Q: What does r2SCAN give for indium gallium aluminum phosphide (In3GaAl3P7) (R3m) (+2% equibiaxial strain in (0001), other strain components zero)?
A: The hole mass (harmonic mean over directions) is 0.303 m_e, the energy relative to the unstrained cell is 10.34 meV/atom and the mean in-plane stress, positive in tension is 3.551 GPa.

Task: estimate the r2SCAN result for lithium orthotantalate (Pmn2_1) (at 7.5 GPa).
Answer: hole mass (harmonic mean over directions) 2.099 m_e

Q: What does PBEsol give for BaSrPb2Zn2N4 (Amm2) (remark: doubtful: the gap is so narrow that the bands may be inverted)?
A: The hole mass (harmonic mean over directions) is 0.259 m_e.

Task: estimate the LAK result for K2CaH4 (I4/mmm) (remark: doubtful).
Answer: hole mass (harmonic mean over directions) 2.622 m_e

Task: estimate the vdW-DF2 result for MgBe7S5Se3 (P3m1).
Answer: hole mass (harmonic mean over directions) 0.600 m_e and median energy of the optical transitions 7.071 eV

Q: What does HSE06 give for BeZn2SeTe2 (Imm2) (remark: doubtful)?
A: The hole mass (harmonic mean over directions) is 0.294 m_e.

Q: What does rVV10 give for C9H5N (P-1) (+1.5% equibiaxial strain in (001), other strain components zero)?
A: The hole mass (harmonic mean over directions) is 2.748 m_e, the energy relative to the unstrained cell is 0.358 meV/atom and the mean in-plane stress, positive in tension is 0.324 GPa.

Task: estimate the r2SCAN result for MgTiGe2O7 (C2) (remark: doubtful).
Answer: hole mass (harmonic mean over directions) 1.575 m_e

Task: estimate the r2SCAN result for SiGeC2 (P3m1) (at 4 GPa).
Answer: hole mass (harmonic mean over directions) 0.558 m_e

Q: What does PBEsol give for Sn4Hg2S3Te3 (Pm)?
A: The hole mass (harmonic mean over directions) is 0.350 m_e.

Task: estimate the TASK result for C5H4P2O3Se2 (P-1) (remark: doubtful).
Answer: hole mass (harmonic mean over directions) 2.697 m_e

Q: What does r2SCAN give for YScTa2O8 (I-4) (on the lattice of YLuTa2O8) (remark: doubtful)?
A: The hole mass (harmonic mean over directions) is 2.095 m_e.

Q: What does PBEsol give for In3Y4BN8 (P3m1) (at 5 GPa) (remark: doubtful: the gap is so narrow that the bands may be inverted)?
A: The hole mass (harmonic mean over directions) is 4.362 m_e.

Q: What does PBEsol give for hexagonal tungsten(VI) oxide (P6/mmm) ([1-100]–[0001] shear strain: +2.25%) (remark: doubtful)?
A: The hole mass (harmonic mean over directions) is 1.864 m_e.

Q: What does GLLB-SC give for tetragonal strontium hafnate (+0.75% uniaxial deformation along [110]) (remark: doubtful)?
A: The hole mass (harmonic mean over directions) is 2.503 m_e.

Q: What does rev-vdW-DF2 give for LiAuH2S2 (Pm)?
A: The hole mass (harmonic mean over directions) is 0.351 m_e.